Computed values

When InBr3 [R-3] is calculated with rev-vdW-DF2, the calculated smallest direct gap is 2.397 eV.
When antifluorite Mg2Ge [Fm-3m] (on the lattice of Mg2Si) is calculated with LDA (remark: doubtful: the gap is so narrow that the bands may be crossed or inverted), the calculated smallest direct gap is 1.234 eV. Measurements on unstrained Mg2Ge (antifluorite, Fm-3m) find a smallest direct gap of 1.64 eV (E0 transition at k = 0, tentative assignment, electroreflectance).
We ran HSE06 on MgCl<sub>2</sub> [Pmma] and found that its calculated smallest direct gap is 5.671 eV. Experimentally, MgCl2 (R-3m) has a band gap of 9.2 eV.
We ran PBE0+D4 on LiCuIn2S4 [I-4] and found that its calculated smallest direct gap is 2.525 eV.